sinoite (disilicon dinitride oxide), boron interstitial defect (B_i) | G0W0@r2SCAN + r2SCAN relaxation energies (remark: a lower state may be missing; an unsure finite-size correction; the host's gap may be too narrow; not converged with the cell's size; not checked against measurements) | transition level above valence band (+3/+2): 1.90 eV
scission of a ring bond in cyclo[CCH(O)CH2CH2CCHCH2CH]*, yielding CCHCH2CHCCH2CH2CHO*, on Ir(111) | harmonic transition-state theory on r2SCAN+rVV10//rev-vdW-DF2 (remark: the same calculation in rev-vdW-DF2 missed its lab check on barriers) | log10 of the forward rate constant in s⁻¹ (200 °C): 4.8 | log10 of the forward rate constant in s⁻¹ (300 °C): 6.4 | log10 of the forward rate constant in s⁻¹ (400 °C): 7.5 | log10 of the backward rate constant in s⁻¹ (300 °C): 3.8